{"formula": "wurtzite-kesterite Ag2ZnSiS4", "case": "S-site I (I_S) (site 4 of 4), 1 out of 16", "xc": "PBEsol", "remark": "doubtful: the k-mesh, or the interpolation on it, may be too coarse", "net spin moment of the cell [μB]": 0.926}
{"formula": "VRh4Pt4", "sg": "I4/mmm", "xc": "PBEsol+DMFT", "largest lasting moment of a d shell in the paramagnet [μB]": 0.114, "largest instantaneous moment of a d shell [μB]": 1.827, "mass enhancement of the quasiparticles": 1.133}